First-principles data

| Compound | Space group | System | Functional | Remark | Result |
|---|---|---|---|---|---|
| InAl₅As₂Sb₄ | P3m1 | Sn dopant on a Sb site (site 3 of 4), 1/12 substitution | DFT-HSE06 | - | theoretical HOMO-LUMO gap 0.000 eV |
| Mg₃Zn₃S₄Te₂ | P3m1 | neutral Mg vacancy (site 3 of 3), 36-atom simulation cell | mBEEF | - | theoretical HOMO-LUMO gap 0.000 eV |
| Hg₇Se₃Te₄ | Cm | - | M06-SX | - | theoretical HOMO-LUMO gap 0.089 eV |
| AsTe₂ | P2₁ | - | r2SCAN+D4 | - | theoretical HOMO-LUMO gap 0.055 eV |
| Ge₂Bi₂Se₅ | - | Br dopant on a Se site (next to 3 Bi) in a sheet, x_Br = 5% | DFT-HSE06 | - | theoretical HOMO-LUMO gap 0.000 eV |
| NiWO4 | P2/c | Sb substituting for W, 12.5% Sb | DFT-PBEsol | not the ground state | theoretical HOMO-LUMO gap 0.000 eV |
| GdVO4 | I41/amd | Ir substituting for V, 1 in 6 | DFT-HSE06 | - | theoretical HOMO-LUMO gap 2.026 eV; net μ_spin per cell 42 μB; largest atomic spin magnetic moment 6.944 μB |
| alpha2-trititanium aluminide | - | Rh dopant on a Ti site, 1/18 substitution | DFT-HSE06 | - | theoretical HOMO-LUMO gap 0.000 eV |